Simulation summary

[DFT-PBEsol] TaNb₃Ni₈Cu₄ [Fmm2, #42], at 2.5 GPa: DOS near E_F (about ±0.4 eV) = 0.613 states/eV per atom
[r²SCAN0] SbGaO₂Se [P4mm, #99], -1.5% biaxial strain in the (001) plane: absorption edge at α = 10 μm⁻¹ = 3.688 eV, 589 nm reflectivity = 21.55 %, refractive index at 589 nm = 2.733, 589 nm extinction coefficient = 0.000, refractive index at 193 nm = 2.831, 193 nm extinction coefficient = 1.808
[OFR2] orthorhombic NiGe, +1.5% shear strain between [010] and [100]: calculated E_g = 0.00 eV
[DFT (LDA)] HfN [P6̄2m, #189], -1.5% biaxial strain in the (0001) plane (remark: doubtful: the average over energy may be far from the value at the Fermi level itself, and can even change the other way): DOS near E_F (about ±0.2 eV) = 0.567 states/eV per atom